| Compound | Symmetry | Case | Method | Remark | Result |
|---|---|---|---|---|---|
| L12 Pd3Au | Pm-3m | - | rev-vdW-DF2 | - | mean atomic volume 16 A^3/atom |
| cubic Na3SbS4 (001) | - | d_slab = 7.1 Å | HSE06@PBE | - | ionization potential 7.2 eV |
| Rb2CaH4 | I4/mmm | - | DFT-LDA | doubtful: it includes the strain energy of another functional's geometry | E_f -0.5 eV atom⁻¹ |
| FeCoPtNi | P4mm | - | EAM (force field) | - | B_0 174 GPa |
| B2 NiMn | Pm-3m | - | rev-vdW-DF2 | - | mean density of states in a window of roughly ±0.2 eV centred on E_F 0.781 states/eV per atom; average Fermi velocity 3.520 10⁵ m/s; DOS spin polarization near E_F -62.31 %; largest local magnetic moment (spin contribution) 3.468 μB |
| A15 V3Al | - | Cd substituting for Al, 1-in-8 replacement | DFT (PBEsol) | doubtful | net spin magnetic moment per cell 0.001 μB |
| Y3SeS2 | Immm | - | PET-MAD-S 1.6 (machine-learned potential) | - | E_f -2.2 eV atom⁻¹ |
| NaPt3B | P6/mmm | neutral Na monovacancy (14-fold site), cell size N_atoms = 30 | r2SCAN meta-GGA | - | average nearest-neighbor outward relaxation at the defect site -0.051 Å; largest atomic shift in the host crystal 0.439 Å |
| ZrSSe | P3m1 | sheet, 5 layers | DFT-LDA | doubtful | ionization potential 6.0 eV |
| PtNiSi2 | Pmn21 | - | DFT (PBEsol) | doubtful: it includes the strain energy of another functional's geometry | E_f -0.6 eV atom⁻¹ |
| ordered ZnSe0.5S0.5 | P-4m2 | - | DFT-LDA | - | C44 46.62 GPa; Poisson's ratio (Voigt–Reuss–Hill average) 0.311; aggregate compressional wave velocity V_P 4.999 km/s; polycrystalline transverse sound velocity 2.619 km/s; Θ_D (elastic) 320.1 K |
| InGaAlP3 | P3m1 | neutral P monovacancy (next to 3 Al and 1 Ga), 36-atom supercell, referenced to the pure elements | DFT (PBE) | - | defect formation enthalpy ΔH_f 4.0 eV |